compound  symmetry  theory  largest coupling of a shear thickness vibration [%]  largest transverse coefficient e31,f of a clamped film [C/m²]  largest harvesting figure e31,f²/ε [GPa]
Bi<sub>24</sub>Nb<sub>2</sub>O<sub>41</sub>  P222  r2SCAN  3.7  1.44  3.2